We ran hybrid DFT (HSE06) on interstitial O near the interface of amorphous HfO2 on amorphous In2O3 (6.9 Å into the amorphous In2O3 from interface 1, bonded to 2 O at charge +2, bonded to 4 In at charge -2) (remark: one site in one model; a metastable level; the glass itself may hold the carrier; its depth differs with its charge; this method missed its lab check) and found that its Fermi level above the amorphous In2O3 VBM at which charge states +2 and +1 have equal formation energy is 1.47 eV, its E_CBM(a-In2O3) − ε(+2/+1) is 0.57 eV, its Fermi level above the amorphous HfO2 VBM at which charge states +2 and +1 have equal formation energy is 1.66 eV, its E_CBM(a-HfO2) − ε(+2/+1) is 3.90 eV, its Fermi level above the amorphous In2O3 VBM at which charge states +1 and 0 have equal formation energy is 1.30 eV and its E_CBM(a-In2O3) − ε(+1/0) is 0.74 eV.